[r2SCAN+rVV10] orthorhombic antimony selenide (Pnma), Ni_i: Bader charge of the Ni atom (defect charge +2) = 0.34 e, Bader charge of the Ni atom (defect charge +1) = 0.31 e, Bader charge of the Ni atom (defect charge 0) = 0.14 e
[RPBE//r2SCAN+rVV10] initially bare Si(100), with buckled dimers (p(2×2)), after adsorbing 13.5 N per nm², reaction 1/2 N2(g) → N(surface), 1.18 nm² cell (remark: r2SCAN+rVV10 missed its lab check on metals; a rebuilt layer, which a real surface needn't reach): mean reaction energy (from zero up to this coverage) = -1.07 eV, mean reaction energy (from 10.2 per nm² up to this coverage) = -1.36 eV
[rev-vdW-DF2//r2SCAN+rVV10] (110) surface of ZnF2, ligand transfer F* + GeCl4 → Cl* + GeFCl3, which hands Cl to a top Zn atom (originally bonded to 5 F), 1.65 nm² cell (remark: r2SCAN+rVV10 missed its lab check on barriers; a more strongly bound state lies off this path): overall barrier (largest rise from any state to a later one, desorption included) = 0.67 eV
[LAK ΔSCF on r2SCAN geometries] amorphous Ga-Zn oxide (Ga:Zn = 5:1), nearest metal to an H on metal at an O vacancy holding two H (charge 0) (remark: not checked against measurements; a learned potential made the glass; some sites include a lasting rearrangement of the glass): core-level Ga 2p binding-energy shift (relative to its element's mean in the defect-free film, mean over the 6 sites where it's bonded to 4 O and 1 H) = -0.23 eV
[HSE06-D3(BJ)//r2SCAN+rVV10] hydroxylated β-Ga2O3(010) with 5.8 terminal and 5.8 bridging OH per nm², etch step *Ga + *OH + HI(g) → *Ga-I + H2O(g) (HI turning OH into H2O), 1.37 nm² cell (remark: the saddle covers only a later part of the step): calculated gap of the thin slab with its surface states (at the transition state) = 2.91 eV
[DFT-HSE06] wurtzite AlN (P63mc), Hg on Al's site, charge 0, spin 1/2, about C3v symmetry, nucleus: Al with 4 N at 1.87 to 1.89 Å, 1.89 Å from the atom with the most spin, mean of 3 alike (remark: the isotropic part lacks core polarization): principal ²⁷Al hyperfine value (smallest in size) = -19.2 MHz, principal ²⁷Al hyperfine value (middle in size) = -21.0 MHz, principal ²⁷Al hyperfine value (largest in size) = -21.3 MHz
[DFT-r2SCAN] P_Si substituent at a Si dangling-bond site with three N back-bonds near the Si3N4/polar-Al0.25Ga0.75N interfaces, 1.0 Å into the amorphous Si3N4 from interface 2, the N face, (000-1), of Al0.25Ga0.75N against Si3N4 (remark: one site in one model; shallow levels aren't counted; the defect moves or rebonds away from this site): stable charge with the Fermi level at the VBM of Al0.25Ga0.75N = 2 e, stable charge with the Fermi level at the CBM of Al0.25Ga0.75N = 0.00 e
[harmonic transition-state theory on RPBE//rev-vdW-DF2] the reaction CH3* + O* → CH2* + OH* on Ir(100) (remark: a lower minimum lies just before the saddle): log10 of the forward rate constant in s⁻¹ (200 °C, per site at unit coverages) = 4.7, log10 of the forward rate constant in s⁻¹ (300 °C, per site at unit coverages) = 6.2, log10 of the forward rate constant in s⁻¹ (400 °C, per site at unit coverages) = 7.2
[DFT-r2SCAN] Nb2N (P-31m), Ta migration by the vacancy mechanism, on Nb's site, paired with a vacancy of Nb, rich limits set by the pure elements or spontaneous vacancies, ignoring other compounds (remark: this method missed its lab check; diffusion in real samples may be far faster): activation energy of diffusion with equilibrium vacancies (Nb-rich) = 6.37 eV, activation energy of diffusion with equilibrium vacancies (N-rich) = 4.79 eV
[HSE06 on r2SCAN+rVV10 geometries] wurtzite Al0.75Sc0.25N with Be on 8.33% of the cation sites and O on 8.33% of the anion sites, stress-free, one quasi-random Al32Sc12Be4N44O4 cell, uniform polarization reversal through the layered hexagonal structure (remark: not checked against measurements): switching barrier = 119.6 meV per formula unit
[rev-vdW-DF2] pristine Rh(111), ordered monolayer of the carboxylic acid C12H24O3 (R-COOH → RCOO* + ½ H2, R = 11-hydroxyundecyl), 4.02 molecules per nm², 1 per cell (remark: not checked against measurements): reaction energy per molecule (from the uncoated surface and the gas, negative if favourable) = -1.79 eV, reaction energy per area (from the uncoated surface and the gas, negative if favourable) = -7.2 eV/nm², work function of the uncoated surface = 5.47 eV
[r2SCAN ΔSCF] metal-insulator-metal stack (amorphous HfO2, Ti3AlC(001) electrodes), O atom (bonded to 1 Ti at 2.01 Å and 2 Hf at 2.02 to 2.16 Å; 2.8 Å from the defect's centre; 2.2 Å into the amorphous HfO2 from the electrode's outer plane) at C on O's site (0.4 Å outside the electrode's outer plane) in a stack (remark: atoms' shifts narrowly missed their lab check; one small model of the interface; includes a wider rearrangement of the stack; atoms move off their sites; the stack's own moments are left out; the shift's zero is unsure by a few tenths of an eV): core-level O 1s binding-energy shift (relative to the mean line 3 to 5.5 Å from the metal in the amorphous HfO2 without the defect) = -0.60 eV
[r2SCAN molecular dynamics] bare Ru(0001) surface, one impact of a neutral 5 eV Cl atom, incident along the normal, on a line that passes 0.77 Å from Ru at the top and 1.30 Å from Ru 2.0 Å below the top, slab at 0 K, depths below the host's highest atom, negative above it (remark: the total energy wasn't well conserved; one trajectory, not a mean): gain in potential energy (at 1.3 fs) = -1.88 eV, gain in potential energy (at 11.3 fs) = -2.97 eV, gain in potential energy (at 20.7 fs) = -3.40 eV, gain in potential energy (at 31.6 fs) = 1.92 eV, gain in potential energy (at 33.6 fs) = 1.73 eV, gain in potential energy (at 48.2 fs) = -2.07 eV
[r2SCAN with a full core hole] amorphous phase of In-Ga-Zn-O with 1:4:1 cation stoichiometry, O atom (neighbours Ga at 1.84 Å (which has 4 O), Ga at 1.95 Å (5 O), Ga at 2.06 Å (5 O); 3.13 Å from the defect) at an O vacancy (charge 0; the missing O was bonded to 1 In, 1 Ga and 1 Zn; nearest metals Ga at 1.5 Å, In at 1.6 Å, Zn at 2.2 Å, Ga at 3.3 Å and Ga at 3.6 Å), 1 eV broadening, energy scale calibrated to ZnO's measured peak (remark: such values missed their lab check; a learned potential made the glass): onset of the O K-edge absorption (where the cross-section reaches 0.25 Mb) = 532.41 eV, centroid of the O K-edge absorption (over 528 to 548 eV) = 538.62 eV, peak energy of the O K-edge absorption (1st of 4 peaks) = 534.5 eV, peak energy of the O K-edge absorption (2nd of 4 peaks) = 537.6 eV, peak energy of the O K-edge absorption (3rd of 4 peaks) = 540.9 eV, peak energy of the O K-edge absorption (4th of 4 peaks) = 543.8 eV
[rev-vdW-DF2] pristine Ti(0001), ordered monolayer of the phosphonic acid C10H6F17O3P (R-PO(OH)2 → RPO3H* + ½ H2, R = 1H,1H,2H,2H-perfluorodecyl), 2.69 molecules per nm², 1 per cell (remark: not checked against measurements; r2SCAN+rVV10's magnetism here may be an artefact; a packing that reacted further is lower, so the layer may not last; without spin, though the layer may be magnetic): reaction energy per molecule (from the uncoated surface and the gas, negative if favourable) = -4.74 eV, reaction energy per area (from the uncoated surface and the gas, negative if favourable) = -12.8 eV/nm²
[ωB97M-V//r2SCAN+rVV10] am-HfO2 with 6.7 F per nm² of surface, etch step *HfF4 + HCl(g) → *HfF4-Cl + H (on 1 O), where Cl is shared with Hf (HCl splitting its H-Cl bond), at a site where one Hf atom starts bonded to O at 1.96, O at 2.03, O at 2.03, F at 2.16, F at 2.18, F at 2.25, F at 2.43 Å, 1.19 nm² cell (remark: not checked against measurements; one patch of a glass that a learned potential made; one site of one small amorphous model; other bonds change too; the product isn't quite the equation's; the surface is metastable, as it has a lower form): reaction energy (from the separated reactants to the product) = -1.17 eV